First-principles data

crystal	symmetry	case	method	remark	result	observed
Sr₃Ta₂TiO₉	P3̄m1	neutral Va_O defect (next to 1 Ta and 1 Ti), 30-atom cell, chemical potentials of the pure elements	r2SCAN meta-GGA	-	formation energy 6.9 eV	-
Ti₂RhSi₂(1 0 0) surface	P4/mbm	12.2 Å thin film	r2SCAN meta-GGA	-	surface energy 2.3 J/m²	-
WRh₅	P6̄2m	neutral Va_Rh defect (next to 9 Rh and 3 W), periodic cell with 36 atoms	r2SCAN meta-GGA	-	mean outward shift of the defect site's first shell of neighbours -0.038 Å; largest shift of a host atom 0.078 Å	-
Hf₃Zr₂C₃N₂	Cm	B_C defect (site 3 of 3), 1/9 substitution	HSE06 hybrid DFT	-	density of states within about 0.4 eV of the Fermi level 0.169 states/eV per atom	-
Mg₂AgInSe₄	Cm	-	OFR2	doubtful	hole mass (harmonic mean over directions) 0.744 m_e	-
Ag₈Hg₄Ge₄PS₁₅	Cm	-	HSE06 hybrid DFT	doubtful	calculated widest gap near the Fermi level 0.690 eV	-
SrBi₂O₆	P3̄1m	S_O defect, 1/18 substitution	HLE16	-	calculated widest gap near the Fermi level 1.027 eV; calculated gap between filled and empty levels 1.027 eV	undoped SrBi2O6 (P-31m): optical gap 1.93 eV (diffuse reflectance)
ScAgZn₂	Fm3̄m	La_Sc defect, 1/8 substitution	r2SCAN meta-GGA	-	lattice constant a 6.472 Å; mean distance from the doped site to its 8 nearest neighbours 2.937 Å; change in volume per atom 3.484 %	-